Computed values

At the GGA-PBEsol level, MnCo2Pd in P4mm, no. 99 (at a pressure of 3 GPa) shows a magnetic moment per atom of 1.80 μ_B/atom. According to OFR2, MoP in P-6m2, no. 187 ((0001) biaxial strain, ε = +1.5%) has a density of electronic states g(E) within roughly 0.2 eV on either side of the Fermi level of 0.440 states/eV per atom, a mean carrier speed at the Fermi energy of 5.600 10⁵ m/s, an energy difference ΔE with respect to the unstrained lattice of 7.350 meV per atom and a direction-averaged in-plane stress σip (positive for tension) of 5.547 GPa.